- nitrogen substituting for oxygen in amorphous InGaZnO₄ generated with a cooling rate of 270 K/ps, first shell of the O site before the defect is introduced: Zn at 1.93 Å, In at 2.06 and 2.13 Å: DD-PBE0 (remark: a learned potential made the glass; not checked against measurements, and a related check on crystals missed; a single hole may be bound too weakly; one site in one model) (0/−1) charge transition level below the CBM 0.27 eV, (0/−1) charge transition level above the VBM 3.15 eV